First-principles data

r2SCAN+rVV10 predicts that the (10-14) facet of CdZnS2 (space group #155) has an E_vac − E_VBM of 6.19 eV.
r2SCAN meta-GGA predicts that the (010) facet of HgZn3O4 (space group #31) has an E_vac − E_VBM of 5.90 eV.